First-principles data

Formula  Space group  Method  Remark  net spin moment [Bohr magnetons per atom]
MgAl2Te4  P3m1  vdW-DF3-opt2  -  0.0
Ba2La5Cu12  R-3m  r2SCAN meta-GGA  -  0.0
Sc₃ZnO  Pm3̄m, No. 221  r2SCAN meta-GGA  -  0.0
CHA-type SiO₂  -  r2SCAN meta-GGA  -  0.0
BaTh4IrPt4  Cmcm  r2SCAN+rVV10  -  0.0
Ni3Pb2As2  P-3m1  r2SCAN meta-GGA  -  0.0
Ba₂HIO₆  Cm, No. 8  r2SCAN meta-GGA  -  0.0
TbNiZn  P6̄2m, No. 189  r2SCAN meta-GGA  4f moments left out  0.0
AgZn₂GaSe₄  I4̄2m, No. 121  r2SCAN+rVV10  -  0.0
SrCaHfO₄  P4₁22, No. 91  r2SCAN meta-GGA  -  0.0
Li₂MgGeO₄  P2₁/c, No. 14  r2SCAN meta-GGA  -  0.0
SnGeO₃  R3̄, No. 148  vdW-DF-cx  -  0.0
Hf2Ga3Bi  Cmcm  r2SCAN meta-GGA  -  0.0
IrPtGe  Pnma, No. 62  r2SCAN meta-GGA  -  0.0
Gd₃Sc₃OsPd₂  P6̄2m, No. 189  r2SCAN meta-GGA  -  2.6
TaNb  P4/mmm, No. 123  DFT (PBE)  -  0.0
GaVO₄  Cmcm, No. 63  r2SCAN+rVV10  -  0.0
PbVO₃Cl  C2/m, No. 12  r2SCAN+rVV10  -  0.0
YNiAl₄  Cmcm, No. 63  r2SCAN meta-GGA  -  0.0
KGaF₄  P4/mmm, No. 123  r2SCAN meta-GGA  -  0.0
Rb₂SbCl₆  P4/mmm, No. 123  HSE06 hybrid DFT  -  0.0
bismoclite (BiOCl)  -  r2SCAN+rVV10  -  0.0
Y₂WO₆  Ccce, No. 68  r2SCAN meta-GGA  -  0.0
K₄P₂O₇  C2/c, No. 15  r2SCAN meta-GGA  -  0.0